formula; symmetry; functional; theoretical smallest valence-to-conduction band gap at the same k-point [eV]
AlBN2; Amm2, #38; r2SCAN; 3.115